Simulation summary

Q: What does CCSD(T)//ωB97X-D3(BJ) give for the gas-phase dissociative electron attachment e⁻ + InMe(SiMe3) → InMe⁻ + SiMe3 (remark: not checked against measurements)?
A: The minimum energy thermochemically required for the reaction at 0 K is 0.89 eV.

Q: What does RPBE//rev-vdW-DF2 give for the reaction CH2C(O)CHCHCHCH* → CHCHCHCHC(CH)O* + H* on Ir(211)?
A: The reaction barrier measured from the adsorbed reactant is 0.80 eV.

Q: What does r²SCAN+rVV10 give for Mo(C6H6)2 adsorbed on Ru(0001), with a full layer of H in fcc hollows (coverage 0.99 per nm², intact) (remark: not checked against measurements)?
A: The energy of adsorption, negative when adsorption is favorable is -1.13 eV.

Q: What does r²SCAN ΔSCF on r²SCAN+rVV10 geometries give for a surface Si atom (bonded to 3 Si and 4 Ti, and to Si of the adsorbate; level with the adsorbate-free surface's top heavy atom) beside reacted SiCl4 (split into Cl3Si (on Si and Ti) and Cl (on Ti)) on pristine (001) facet of C54-type TiSi<sub>2</sub> (adsorption density 0.64 nm⁻²) (remark: its lab check passed, but had no case like this; the thin slab distorts; the surface is metastable, as it has a lower form; other products may be lower)?
A: The BE(Si 2p3/2) relative to the Fermi edge with single-line experimental calibration is 99.30 eV, the ΔE<sub>B</sub>(Si 2p3/2) relative to the substrate line is 0.32 eV, the initial-state term of ΔE<sub>B</sub>(Si 2p3/2) relative to the substrate line is 0.28 eV and the screening component of the substrate-referenced silicon 2p3/2 binding-energy shift is 0.04 eV.

Q: What does CCSD(T)//ωB97X-D3(BJ) give for the gas-phase formation of MoO(OOH)Cl<sub>3</sub> and HCl from MoOCl<sub>4</sub> and H<sub>2</sub>O<sub>2</sub> by protonolysis (remark: the same calculation in ωB97M-V missed its lab check on transition metals' reaction enthalpies)?
A: The H(products) − H(reactants) at 298 K is -22.8 kJ/mol.

Task: estimate the HSE06 result for a substitutional rhenium dopant in elemental silicon-I (total magnetic moment 1 μB for q = 0 and 0 μB for q = -1) (remark: such energies were too low in their lab check).
Answer: E<sub>em</sub> for electron capture at q = 0 (vertical, if radiative) 0.61 eV, vertical excitation energy from the defect level to the CBM, initial charge state -1 0.72 eV, vertical PL energy, valence band hole captured by the defect at q = -1 0.42 eV and optical ionization energy (vertical) for hole detrapping from charge 0 0.53 eV

Q: What does ωB97M-V/SMD//B3LYP-D4 with no outer waters give for the aqueous conversion of [Al(HO2)(OH)(H2O)4]⁺ (octahedral, singlet, ligand bound by 1 O, protonated at O) to [Al(HO2)(OH)(H2O)3]⁺ (trigonal bipyramidal, singlet, ligand bound by 1 O, protonated at O) (balanced by liquid water; ligand, in any protonation state: peroxide) (remark: not checked against measurements)?
A: The standard Gibbs free energy change at 25 °C is 5.8 kJ/mol.

Q: What does ωB97M-V//ωB97X-D3(BJ) give for the bimolecular gas-phase exchange TaBr<sub>5</sub> + SiCl<sub>4</sub> → TaBr<sub>4</sub>Cl + SiBrCl<sub>3</sub> (remark: not checked against measurements)?
A: The H(products) − H(reactants) at 298 K is 2.9 kJ/mol, the ΔG<sub>r</sub> at 1 bar and 100 °C is -4.5 kJ/mol, the ΔG<sub>r</sub> at 1 bar and 200 °C is -6.5 kJ/mol, the ΔG<sub>r</sub> at 1 bar and 300 °C is -8.7 kJ/mol and the ΔG<sub>r</sub> at 1 bar and 400 °C is -10.8 kJ/mol.

Task: estimate the r2SCAN result for near-interfacial V_O defect with one N atom added, a-Al<sub>2</sub>O<sub>3</sub> on a-InGa<sub>3</sub>Zn<sub>2</sub>O<sub>8</sub> (in the amorphous InGa<sub>3</sub>Zn<sub>2</sub>O<sub>8</sub>, 1.1 Å away from interface 1) (remark: one site in one model; a lower structure may be missing; includes a wider rearrangement of the stack; not checked against measurements).
Answer: dissociation energy for release of a free N atom, defect charge q = +2 in both initial and final states 2.35 eV and binding energy of N relative to a free N atom (positive if bound), Fermi level at midgap of amorphous InGa<sub>3</sub>Zn<sub>2</sub>O<sub>8</sub> 2.58 eV

Q: What does rev-vdW-DF2 give for 1-methoxy-2-methyl-2-propanol adsorbed on bare Cu(111) (coverage 1.14 per nm², intact) (remark: the same calculation in r2SCAN+rVV10 missed its lab check)?
A: The energy of adsorption, negative when adsorption is favorable is -0.69 eV.

Task: estimate the rev-vdW-DF2 result for atomic H adsorbed on Rh(111) precovered with 13.9 H per nm² (1.01 nm² cell).
Answer: net Bader charge of the adsorbate -0.14 e, work function change upon adsorption, ΔΦ -0.01 eV and maximum harmonic vibrational wavenumber of the adsorbate 1157 1/cm

Q: What does ωB97X-D3(BJ) give for the reactant complex of the gas-phase protolysis Al(CH3)2Cl + CH3OH → Al(CH3O)(CH3)Cl + CH4 (singlet)?
A: The Al-C bond length (bond that breaks during the reaction) is 1.95 Å, the MBO(Al–C) for the bond broken during the reaction is 1.07, the H-O bond length (bond that breaks during the reaction) is 0.97 Å, the MBO(H–O) for the bond broken during the reaction is 0.93, the aluminum–oxygen distance for the bond that the reaction forms is 1.99 Å and the bond order (Mayer) of the Al–O bond formed on going from reactants to products is 0.47.

Q: What does rev-vdW-DF2 give for F-covered Pt(111) surface (atomic F adlayer) (A = 1.29 nm²)?
A: The average formation energy per adsorbate at a coverage of 14.8 nm⁻², relative to gas-phase F<sub>2</sub> is -1.73 eV, the average formation energy per adsorbate at a coverage of 17.1 nm⁻², relative to gas-phase F<sub>2</sub> is -1.43 eV and the average formation energy per adsorbate at a coverage of 17.9 nm⁻², relative to gas-phase F<sub>2</sub> is -1.34 eV.

Q: What does r²SCAN+rVV10 with spin–orbit coupling give for B on Sn's site in free-standing monolayer 1T-SnS2 (remark: one charge is never the lowest in HSE06 (negative U); such values missed their lab check)?
A: The donor level (+/0) above E<sub>v</sub> is 1.37 eV, the donor level (+/0) below E<sub>c</sub> is 0.58 eV, the ε(+1/0) − E<sub>vac</sub> is -5.74 eV, the acceptor level (0/−) above E<sub>v</sub> is 1.17 eV, the acceptor level (0/−) below E<sub>c</sub> is 0.79 eV and the ε(0/-1) − E<sub>vac</sub> is -5.94 eV.

Task: estimate the r2SCAN result for a free-standing 1.82 nm thick (110) film of NiAl (space group Pm-3m) (9 atomic layers, 300 K, current along [001], by projection on atomic spheres).
Answer: proportion of the total ballistic conductance G<sub>bal</sub> on the Al and Ni atoms of plane 1 from the top 12.7 %, proportion of the total ballistic conductance G<sub>bal</sub> on the Al and Ni atoms of plane 2 from the top 10.7 %, proportion of the total ballistic conductance G<sub>bal</sub> on the Al and Ni atoms of plane 3 from the top 11.3 %, proportion of the total ballistic conductance G<sub>bal</sub> on the Al and Ni atoms of plane 4 from the top 10.5 % and proportion of the total ballistic conductance G<sub>bal</sub> on the Al and Ni atoms of plane 5 from the top 9.5 %

Task: estimate the r²SCAN+rVV10 result for the reaction N-H* + SiMe3(NEt2) → N-SiMe3* + HNEt2 (first ligand exchange) on β-Si<sub>3</sub>N<sub>4</sub>(0001), surface coverage 6.0 NH<sub>2</sub> nm⁻² and 6.0 NH nm⁻² (surface supercell of 1.50 nm²) (remark: not checked against measurements; the by-product is still bonded).
Answer: pre-desorption reaction energy, from separated reactants to adsorbed products 1.04 eV